Calculated properties

CaPtCuSi$_{2}$ in I$\bar{4}$m2, (001) surface, terminated by half a plane of Ca over Si by r2SCAN -> averaged surface energy E$_{surf}$ 1.46 J/m2, isotropic part of the mean tensile surface stress 0.3 N/m